Calculated properties

- PdNi3(0 1 0) surface [C2/m, No. 12], 6.4 Å thick: DFT-PBEsol density of states within about 0.2 eV of the Fermi level 1.732 states/eV per atom, spin polarisation near the Fermi level -76.37 %, largest spin moment on one atom 0.840 μB
- NbAu2 [I4/mmm, No. 139], neutral Au_Nb, in the niobium-rich limit, using a cell of 27 atoms: DFT-PBEsol formation energy 1.34 eV
- K3LaBr6 [R-3, No. 148]: DFT-HSE06 theoretical band gap 5.82 eV
- Rb2NiAs2(1 0 0) surface [Cmcm, No. 63], 13.5 Å thick: HISS electron affinity 2.11 eV
- Na2TiTeO6(11-20) surface [R-3, No. 148], 5.4 Å thick: DFT (LDA) electron affinity 3.85 eV
- ordered Li2SiTe0.5Se2S0.5 [Cm, No. 8]: DFT-HSE06 theoretical band gap 3.00 eV
- Ge5Si [P-1, No. 2], Al_Ge (site 5 of 5), 1/20 substitution: DFT-HSE06 (remark: doubtful: it includes the strain energy of another functional's geometry) substitution energy 0.63 eV
- Zr2MoSi2 [P4/mbm, No. 127], neutral V_Zr, 30-atom cell, μ_i = μ_i(pure element): DFT-r2SCAN formation energy 4.69 eV